{"formula": "OH-terminated a-WO3 (4.1 OH/nm²) as a model for tungsten native oxide", "case": "reaction O-[C3H9Si]* + Ru(EtCp)2 → O-Ru(EtCp)* + [C3H9Si]EtCp (Ru(EtCp)2 = bis(ethylcyclopentadienyl)ruthenium) at a full inhibitor layer of (dimethylamino)trimethylsilane (bound by SiMe3(NMe2) + H* → SiC3H9* + C2H7N; 2.7 per nm²), less one molecule per cell,, 1.46 nm² cell, gas at 10 Pa", "xc": "transition-state theory on r2SCAN+rVV10", "remark": "not checked against measurements; from a constrained structure, not a true saddle; one patch of a glass that a learned potential made; with estimated vibrations", "log10 of the prefactor of the reaction from the adsorbed state in s⁻¹ (250 °C)": 13.2, "log10 of the rate constant of the reaction from the adsorbed state in s⁻¹ (250 °C)": -42.6}
{"formula": "bare Ru(0001)", "case": "reaction [C2H3O2]* + AlMe3 → Me* + [C2H3O2]AlMe2* (AlMe3 = trimethylaluminium) at a full inhibitor layer of acetic acid (bound by AcOH → C2H3O2* + ½ H2; 7.6 per nm²), less one molecule per cell,, 1.57 nm² cell, gas at 10 Pa", "xc": "transition-state theory on r2SCAN+rVV10", "remark": "not checked against measurements; a higher saddle may lie on the way; an unconfirmed saddle; with estimated vibrations", "log10 of the prefactor of the reaction from the adsorbed state in s⁻¹ (250 °C)": 13.1, "log10 of the rate constant of the reaction from the adsorbed state in s⁻¹ (250 °C)": 6.7}
{"formula": "pristine Cu(111)", "case": "reaction Si(nPr)(OMe)3 → Si(nPr)(OMe)2* + OMe* (Si(nPr)(OMe)3 = trimethoxy(propyl)silane), 1.48 nm² cell, gas at 10 Pa", "xc": "transition-state theory on r2SCAN+rVV10", "remark": "this method missed its lab check on sticking probabilities", "log10 of the prefactor of the reaction from the adsorbed state in s⁻¹ (250 °C)": 11.6, "log10 of the rate constant of the reaction from the adsorbed state in s⁻¹ (250 °C)": 1.1}
{"formula": "amorphous Si3N4 with 4.3 NH2 and 4.3 NH per nm²", "case": "reaction [C11H19O2]* + HfCp(NMe2)3 → NMe2* + [C11H19O2]Hf(C5H5)(NMe2)2 (HfCp(NMe2)3 = (cyclopentadienyl)tris(dimethylamido)hafnium) at a full inhibitor layer of 2,2,6,6-tetramethyl-3,5-heptanedione (enol) (bound by Hthd + NH2* → C11H19O2* + NH3; 1.7 per nm²), less one molecule per cell,, 1.16 nm² cell, gas at 10 Pa", "xc": "transition-state theory on r2SCAN+rVV10", "remark": "not checked against measurements; from a constrained structure, not a true saddle; its edge-sharing tetrahedra may be unusually reactive; one patch of a glass that a learned potential made; the reference layer relaxed to a lower form; the slab has a lower form; with estimated vibrations", "log10 of the prefactor of the reaction from the adsorbed state in s⁻¹ (250 °C)": 10.4, "log10 of the rate constant of the reaction from the adsorbed state in s⁻¹ (250 °C)": -41.3}
{"formula": "bare W(110)", "case": "reaction [C6H13S]* + Mo(CO)6 → [C6H13S]Mo(CO)5* + CO at a full inhibitor layer of hexanethiol (bound by HexSH → C6H13S* + ½ H2; 6.1 per nm²), less one molecule per cell,, 1.48 nm² cell, gas at 10 Pa", "xc": "transition-state theory on r2SCAN+rVV10", "remark": "not checked against measurements; a lower path may exist; from a constrained structure, not a true saddle; the reference layer relaxed to a lower form; the top may be a constrained point on the way into the layer; with estimated vibrations", "log10 of the prefactor of the reaction from the adsorbed state in s⁻¹ (250 °C)": 12.1, "log10 of the rate constant of the reaction from the adsorbed state in s⁻¹ (250 °C)": -18.4}
{"formula": "amorphous TiO2 with 4.1 OH/nm²", "case": "reaction MoCl5 → MoCl4* + Cl* at a full inhibitor layer of butylphosphonic acid (bound by BuPO3H2 + OH* → PC4H10O3* + H2O; 3.4 per nm²), less one molecule per cell,, 1.46 nm² cell, gas at 10 Pa", "xc": "transition-state theory on r2SCAN+rVV10", "remark": "not checked against measurements; from a constrained structure, not a true saddle; one patch of a glass that a learned potential made; the reference layer relaxed to a lower form; with estimated vibrations", "log10 of the prefactor of the reaction from the adsorbed state in s⁻¹ (400 °C)": 13.2, "log10 of the rate constant of the reaction from the adsorbed state in s⁻¹ (400 °C)": 3.7}
{"formula": "amorphous HfO2 with 6.7 OH/nm²", "case": "reaction O-H* + MoCl5 → O-MoCl4* + HCl at a full inhibitor layer of butanethiol (bound by BuSH + OH* → C4H9S* + H2O; 3.3 per nm²), 1.19 nm² cell, gas at 10 Pa", "xc": "transition-state theory on r2SCAN+rVV10", "remark": "not checked against measurements; from a constrained structure, not a true saddle; one patch of a glass that a learned potential made; the products lie above the transition state; with estimated vibrations", "log10 of the prefactor of the reaction from the adsorbed state in s⁻¹ (400 °C)": 13.2, "log10 of the rate constant of the reaction from the adsorbed state in s⁻¹ (400 °C)": 0.7}
{"formula": "pristine Mo(110)", "case": "reaction Hacac → acac* + H* (by O-H scission; Hacac = acetylacetone (enol)), 1.12 nm² cell, gas at 10 Pa", "xc": "transition-state theory on r2SCAN+rVV10", "remark": "this method missed its lab check on sticking probabilities; with estimated vibrations", "log10 of the prefactor of the reaction from the adsorbed state in s⁻¹ (250 °C)": 13.2, "log10 of the rate constant of the reaction from the adsorbed state in s⁻¹ (250 °C)": 7.1}
{"formula": "dehydrated surface of amorphous SiO2 bearing strained, exposed Si centers and 1.4 free OH groups per square nanometer", "case": "reaction Ru(tmm)(CO)3 → Ru(tmm)(CO)2* + CO (Ru(tmm)(CO)3 = tricarbonyl(trimethylenemethane)ruthenium), 1.45 nm² cell, gas at 10 Pa", "xc": "transition-state theory on r2SCAN+rVV10", "remark": "this method missed its lab check on sticking probabilities; a lower path may exist; one patch of a glass that a learned potential made; the slab has a lower form; with estimated vibrations", "log10 of the prefactor of the reaction from the adsorbed state in s⁻¹ (250 °C)": 12.7, "log10 of the rate constant of the reaction from the adsorbed state in s⁻¹ (250 °C)": -4.7}
{"formula": "clean TiN (100) facet", "case": "reaction [C2H6N]* + Mo(C6H6)2 → [C2H6N]Mo(C6H6)* + C6H6 at a full inhibitor layer of bis(dimethylamino)dimethylsilane (bound by SiMe2(NMe2)2 → SiC4H12N* + C2H6N*; 1.1 per nm²), 1.78 nm² cell, gas at 10 Pa", "xc": "transition-state theory on r2SCAN+rVV10", "remark": "not checked against measurements; from a constrained structure, not a true saddle; its electronic state is in doubt; the true top may be higher; with estimated vibrations", "log10 of the prefactor of the reaction from the adsorbed state in s⁻¹ (250 °C)": 12.7, "log10 of the rate constant of the reaction from the adsorbed state in s⁻¹ (250 °C)": -6.5}
{"formula": "amorphous Ta2O5 with 4.7 OH/nm²", "case": "reaction MoCl5 → MoCl4* + Cl* at a full inhibitor layer of ethanol (bound by EtOH + OH* → C2H5O* + H2O; 4.7 per nm²), 1.27 nm² cell, gas at 10 Pa", "xc": "transition-state theory on r2SCAN+rVV10", "remark": "not checked against measurements; an unconfirmed saddle; one patch of a glass that a learned potential made; the slab has a lower form; with estimated vibrations", "log10 of the prefactor of the reaction from the adsorbed state in s⁻¹ (400 °C)": 12.8, "log10 of the rate constant of the reaction from the adsorbed state in s⁻¹ (400 °C)": 10.9}
{"formula": "amorphous Al2O3 with 7.2 OH/nm²", "case": "reaction [C11H19O2]* + Mo(CO)6 → [C11H19O2]Mo(CO)5* + CO at a full inhibitor layer of 2,2,6,6-tetramethyl-3,5-heptanedione (enol) (bound by Hthd + OH* → C11H19O2* + H2O; 1.8 per nm²), less one molecule per cell,, 1.11 nm² cell, gas at 10 Pa", "xc": "transition-state theory on r2SCAN+rVV10", "remark": "not checked against measurements; one patch of a glass that a learned potential made; the slab has a lower form; with estimated vibrations", "log10 of the prefactor of the reaction from the adsorbed state in s⁻¹ (250 °C)": 11.8, "log10 of the rate constant of the reaction from the adsorbed state in s⁻¹ (250 °C)": -6.5}
{"formula": "OH-covered Cu2O(100) (5.6 bridging OH per nm²), a model for native Cu oxide", "case": "reaction O-H* + HfI4 → O-HfI3* + HI, 1.43 nm² cell, gas at 10 Pa", "xc": "transition-state theory on r2SCAN+rVV10", "remark": "this method missed its lab check on sticking probabilities; includes a rearrangement of the surface; with estimated vibrations", "log10 of the prefactor of the reaction from the adsorbed state in s⁻¹ (250 °C)": 12.4, "log10 of the rate constant of the reaction from the adsorbed state in s⁻¹ (250 °C)": 2.4}
{"formula": "bare Pt(111)", "case": "reaction MoCp2H2 → MoH(C5H5)2* + H* (MoCp2H2 = bis(cyclopentadienyl)dihydridomolybdenum), 1.07 nm² cell, gas at 10 Pa", "xc": "transition-state theory on r2SCAN+rVV10", "remark": "this method missed its lab check on sticking probabilities; its electronic state is in doubt; the adsorbed molecule has a nearly broken bond; with estimated vibrations", "log10 of the prefactor of the reaction from the adsorbed state in s⁻¹ (250 °C)": 13.7, "log10 of the rate constant of the reaction from the adsorbed state in s⁻¹ (250 °C)": 3.8}